First-principles data

MACE-MPA-0 (machine-learned potential) run on InCoAgPd3 (space group P3m1) finished: E_f = -0.11 eV/atom
MS2 run on Pd3Mn3AsP2 (space group P-6) finished: near-Fermi-level density of states (DOS, window half-width ≈ 0.2 eV) = 0.431 states/eV per atom, near-EF spin polarization = 2.09 %, largest on-site spin moment = 3.700 μB
DFT (PBEsol) run on Zr2WHfSi4 (space group Pm), uniaxially strained by -2% along [010] finished: calculated VBM–CBM gap = 0.00 eV
DFT (r2SCAN) run on SnZnO2 (space group P4mm) finished: calculated VBM–CBM gap = 1.71 eV
GFN1-xTB (tight binding) run on SnGe5Si10 (space group P1) finished: volume = 23.2 A^3/atom
PET-OMat-S (machine-learned potential) run on AlFeSc2O6 (space group R3) finished: Voigt–Reuss–Hill shear modulus = 86.98 GPa, E_VRH = 224.4 GPa, elastic tensor component C11 = 325.9 GPa, elastic tensor component C12 = 155.2 GPa, elastic tensor component C13 = 101.2 GPa, elastic tensor component C33 = 259.3 GPa
PET-OMat-S (machine-learned potential) run on In8As5Sb3 (space group Pmm2), Pmm2 order with 54% unlike pairs (remark: without LO-TO splitting) finished: top zone-centre optical mode = 199 1/cm
DFT (r2SCAN) run on Zn6Te5O (space group P31m) finished: volume = 25.0 A^3/atom
GFN1-xTB (tight binding) run on hcp copper (remark: without LO-TO splitting) finished: top zone-centre optical mode = 148 1/cm
BLYP run on GaNaSSe, freestanding sheet, with the lattice vectors of InGaSSe (remark: doubtful) finished: work function = 5.20 eV
HSE06@PBE run on cadmium bromide (CdBr2), freestanding sheet, with the lattice vectors of CdCl2 finished: CBM depth below vacuum = 3.34 eV
DFT (PBEsol) run on NiPdFeMn (space group P4mm) finished: net magnetic moment μ = 1.88 μB per atom
DFT (PBE) run on Co7Fe6V2Ta11 (space group R-3m) finished: net magnetic moment μ = 0.36 μB per atom
DFT (PBEsol) run on ZnHgS2 (space group P6_3mc), with the lattice vectors of HgZnSe2 (remark: doubtful: the gap is so narrow that the bands may be crossed or inverted) finished: calculated smallest direct gap = 0.085 eV
DFT (PBEsol) run on GaInSTe2, freestanding sheet, with the lattice vectors of InSbSTe2 finished: minimum optical phonon frequency ω_min at the Γ point (imaginary modes negative) = -72.21 1/cm
DFT (PBE) run on Ga2AlIn3P3As3 (space group P31m), (0001) in-plane biaxial strain of -1% finished: E_strain = 2.062 meV per atom, average of the two in-plane principal stresses (tension taken as positive) = -1.338 GPa
HSE06@PBE run on GaAl3Sb4 (space group P-43m), (001) in-plane biaxial strain of -2% finished: calculated VBM–CBM gap = 0.99 eV
SevenNet-l3i5 (machine-learned potential) run on ZnAl2O4 spinel (space group Fd-3m) finished: vL (polycrystal) = 8.464 km/s, shear sound speed (polycrystalline) = 4.636 km/s, θD from elastic constants = 720.0 K
PBE+D3(BJ) run on Bi6Te5Se (space group P3m1) finished: unit-cell edge length a = 4.388 Å, cell length c = 23.65 Å, density = 8.300 g/cm^3, mean nearest-neighbour distance = 3.082 Å, minimum first-shell distance around Bi = 3.051 Å, longest Bi–neighbour distance in the first coordination sphere = 3.247 Å
SevenNet-0 (machine-learned potential) run on In2Zn2CdO6 (space group R3m) finished: Voigt–Reuss–Hill shear modulus = 34.87 GPa, E_VRH = 95.82 GPa, elastic tensor component C11 = 185.5 GPa, elastic tensor component C12 = 123.0 GPa, elastic tensor component C13 = 84.97 GPa, elastic tensor component C33 = 189.1 GPa
DFT (PBE) run on stishovite (silica) (space group P4_2/mnm) finished: unit-cell edge length a = 4.234 Å, cell length c = 2.693 Å, density = 4.133 g/cm^3, mean nearest-neighbour distance = 1.775 Å, minimum first-shell distance around O = 1.775 Å, longest O–neighbour distance in the first coordination sphere = 1.837 Å; vs experiment: a = 4.18, c = 2.65 Å (stishovite, 298 K), density = 4.3 g/cm³ (stishovite, approximate)
DFT (r2SCAN) run on Mn3CuYO8 (space group P3m1) finished: largest on-site spin moment = 2.970 μB
rVV10 run on InAl2P3 (space group P3m1) finished: calculated VBM–CBM gap = 0.00 eV
rigid-ion Morse (force field) run on SnSiO4 (space group Cmmm), +5.4% [100]/[001] shear strain (remark: without LO-TO splitting) finished: top zone-centre optical mode = 949 1/cm